Simulation summary

gaseous [AlBr3]2, name: aluminium tribromide dimer
functional: ωB97X-D3(BJ)
Al–Al interatomic distance: 3.246 Å
shortest Al–Br distance: 2.228 Å

gaseous Al2Me6, name: trimethylaluminium dimer
functional: ωB97X-D3(BJ)
Al–Al interatomic distance: 2.564 Å
shortest Al–C distance: 1.954 Å